DFT results

[r2SCAN+rVV10] Na2PbCl6 [R-3]: volume per atom = 26.0 A^3/atom